{"compound": "Ga-doped orthorhombic Pbcn Hf₀.₇₅Zr₀.₂₅O₂ with 6.25% of cation sites doped and charge-compensating O vacancies on 1.56% of O sites", "system": "fully relaxed Hf₂₃Zr₇Ga₂O₆₃ supercell, one special quasi-random structure", "method": "PBEsol", "remark": "not checked against measurements", "shortest edge length of the pseudo-cubic unit cell [Å]": 4.925, "pseudocubic lattice parameter bpc, with apc ≤ bpc ≤ cpc [Å]": 5.174, "longest edge of the pseudocubic cell [Å]": 5.657}
{"compound": "Tb-doped m-HfO₂ (P21/c), 6.25 cat% Tb, with 1.56% compensating O vacancies", "system": "fully relaxed Hf₃₀Tb₂O₆₃ supercell, one special quasi-random structure", "method": "PBEsol", "remark": "not checked against measurements", "shortest edge length of the pseudo-cubic unit cell [Å]": 5.135, "pseudocubic lattice parameter bpc, with apc ≤ bpc ≤ cpc [Å]": 5.186, "longest edge of the pseudocubic cell [Å]": 5.300}
{"compound": "antipolar Pbca phase of HfO₂ with Tb substituted on 12.5% of the cation sites and 3.12% of the O sites vacant for charge compensation", "system": "fully relaxed Hf₂₈Tb₄O₆₂ supercell, one special quasi-random structure", "method": "r²SCAN", "remark": "not checked against measurements", "shortest edge length of the pseudo-cubic unit cell [Å]": 5.061, "pseudocubic lattice parameter bpc, with apc ≤ bpc ≤ cpc [Å]": 5.129, "longest edge of the pseudocubic cell [Å]": 5.262}
{"compound": "antipolar orthorhombic (Pbca) Hf0.75Zr0.25O2 with Ge on 3.12% of the cation sites", "system": "stress-free, one quasi-random Hf23Zr8GeO64 cell", "method": "r²SCAN", "remark": "not checked against measurements", "shortest edge length of the pseudo-cubic unit cell [Å]": 5.012, "pseudocubic lattice parameter bpc, with apc ≤ bpc ≤ cpc [Å]": 5.064, "longest edge of the pseudocubic cell [Å]": 5.225}
{"compound": "polar Pca2₁ HfO₂ containing Lu on 6.25% of cation sites together with compensating O-site vacancies on 1.56% of O sites", "system": "epitaxial constraint: polar phase (001), biaxial strain 0%, orientation of lowest energy for this phase, 1 SQS, Hf₃₀Lu₂O₆₃", "method": "PBEsol", "remark": "not checked against measurements", "shortest edge length of the pseudo-cubic unit cell [Å]": 5.028, "pseudocubic lattice parameter bpc, with apc ≤ bpc ≤ cpc [Å]": 5.066, "longest edge of the pseudocubic cell [Å]": 5.236}
{"compound": "tetragonal (P42/nmc) Hf0.75Zr0.25O2 with Y on 12.5% of the cation sites and compensating vacancies on 3.12% of the O sites", "system": "stress-free, one quasi-random Hf21Zr7Y4O62 cell", "method": "HSE06", "remark": "not checked against measurements", "shortest edge length of the pseudo-cubic unit cell [Å]": 5.105, "pseudocubic lattice parameter bpc, with apc ≤ bpc ≤ cpc [Å]": 5.108, "longest edge of the pseudocubic cell [Å]": 5.137}
{"compound": "antipolar Pbca phase of Hf₀.₅Zr₀.₅O₂", "system": "epitaxial constraint: polar phase (101), biaxial strain -3%, orientation of lowest energy for this phase, 1 SQS, Hf₁₆Zr₁₆O₆₄", "method": "PBEsol", "remark": "not checked against measurements", "shortest edge length of the pseudo-cubic unit cell [Å]": 4.883, "pseudocubic lattice parameter bpc, with apc ≤ bpc ≤ cpc [Å]": 5.042, "longest edge of the pseudocubic cell [Å]": 5.228}
{"compound": "tetragonal P42/nmc ZrO₂ with Sr and W substituting 6.25% and 6.25% of the cations, respectively", "system": "fully relaxed Zr₂₈Sr₂W₂O₆₄ supercell, one special quasi-random structure", "method": "HSE06", "remark": "not checked against measurements; the tetragonal cell is distorted, and is tetragonal only on average", "shortest edge length of the pseudo-cubic unit cell [Å]": 5.111, "pseudocubic lattice parameter bpc, with apc ≤ bpc ≤ cpc [Å]": 5.112, "longest edge of the pseudocubic cell [Å]": 5.312}
{"compound": "antipolar Pbca phase of HfO₂ with Al substituted on 12.5% of the cation sites and 3.12% of the O sites vacant for charge compensation", "system": "epitaxial constraint: polar phase (111), biaxial strain +2%, orientation of lowest energy for this phase, 1 SQS, Hf₂₈Al₄O₆₂", "method": "LDA", "remark": "not checked against measurements", "shortest edge length of the pseudo-cubic unit cell [Å]": 4.952, "pseudocubic lattice parameter bpc, with apc ≤ bpc ≤ cpc [Å]": 5.035, "longest edge of the pseudocubic cell [Å]": 5.171}
{"compound": "antipolar orthorhombic (Pbca) ZrO2 with N on 3.12% of the anion sites and Cl on 3.12% of the anion sites", "system": "fully relaxed Zr₃₂O₆₀N₂Cl₂ supercell", "method": "PBEsol", "remark": "not checked against measurements", "shortest edge length of the pseudo-cubic unit cell [Å]": 5.059, "pseudocubic lattice parameter bpc, with apc ≤ bpc ≤ cpc [Å]": 5.105, "longest edge of the pseudocubic cell [Å]": 5.277}
{"compound": "polar Pca2₁ Hf₀.₅Zr₀.₅O₂ containing Ba on 3.12% of cation sites together with compensating O-site vacancies on 1.56% of O sites", "system": "epitaxial constraint: polar phase (001), biaxial strain 0%, orientation of lowest energy for this phase, 1 SQS, Zr₁₆Hf₁₅BaO₆₃", "method": "PBEsol", "remark": "not checked against measurements", "shortest edge length of the pseudo-cubic unit cell [Å]": 5.037, "pseudocubic lattice parameter bpc, with apc ≤ bpc ≤ cpc [Å]": 5.084, "longest edge of the pseudocubic cell [Å]": 5.262}
{"compound": "antipolar Pbca phase of Hf₀.₅Zr₀.₅O₂ with Tb substituted on 12.5% of the cation sites and 3.12% of the O sites vacant for charge compensation", "system": "fully relaxed Hf₁₄Zr₁₄Tb₄O₆₂ supercell, one special quasi-random structure", "method": "LDA", "remark": "not checked against measurements", "shortest edge length of the pseudo-cubic unit cell [Å]": 5.036, "pseudocubic lattice parameter bpc, with apc ≤ bpc ≤ cpc [Å]": 5.083, "longest edge of the pseudocubic cell [Å]": 5.185}
{"compound": "polar Pca2₁ Hf₀.₅Zr₀.₅O₂ containing Mg on 6.25% of cation sites together with compensating O-site vacancies on 3.12% of O sites", "system": "epitaxial constraint: polar phase (111), biaxial strain +2%, orientation of lowest energy for this phase, 1 SQS, Hf₁₅Zr₁₅Mg₂O₆₂", "method": "r²SCAN+rVV10", "remark": "not checked against measurements", "shortest edge length of the pseudo-cubic unit cell [Å]": 5.089, "pseudocubic lattice parameter bpc, with apc ≤ bpc ≤ cpc [Å]": 5.124, "longest edge of the pseudocubic cell [Å]": 5.222}
{"compound": "antipolar orthorhombic (Pbca) Hf0.5Zr0.5O2 with Mg on 6.25% of the cation sites and Ta on 12.5% of the cation sites", "system": "stress-free, one quasi-random Hf13Zr13Ta4Mg2O64 cell", "method": "LDA", "remark": "not checked against measurements", "shortest edge length of the pseudo-cubic unit cell [Å]": 4.943, "pseudocubic lattice parameter bpc, with apc ≤ bpc ≤ cpc [Å]": 4.997, "longest edge of the pseudocubic cell [Å]": 5.170}
{"compound": "polar Pca2₁ ZrO₂ containing Mg on 6.25% of cation sites together with compensating O-site vacancies on 3.12% of O sites", "system": "epitaxial constraint: polar phase (001), biaxial strain 0%, orientation of lowest energy for this phase, 1 SQS, Zr₃₀Mg₂O₆₂", "method": "r²SCAN+rVV10", "remark": "not checked against measurements; the best-oriented polar phase is strongly distorted", "shortest edge length of the pseudo-cubic unit cell [Å]": 5.067, "pseudocubic lattice parameter bpc, with apc ≤ bpc ≤ cpc [Å]": 5.080, "longest edge of the pseudocubic cell [Å]": 5.239}
{"compound": "nitrogen-doped polar orthorhombic ZrO₂ (space group Pca2_1), N on 3.12% of anion sites, compensating V_O on 1.56% of O sites", "system": "clamping: polar-phase (111) plane at -2% biaxial strain, orientation: lowest in energy for this phase, cell: Zr₃₂O₆₁N₂", "method": "PBEsol", "remark": "not checked against measurements", "shortest edge length of the pseudo-cubic unit cell [Å]": 5.032, "pseudocubic lattice parameter bpc, with apc ≤ bpc ≤ cpc [Å]": 5.058, "longest edge of the pseudocubic cell [Å]": 5.207}